Simulation summary

r2SCAN gives AgNaSb (#216) a principal plasma energy ratio ħω_p,mid/ħω_p,max of 1 and a redness minus yellowness (a* − b*) of -12.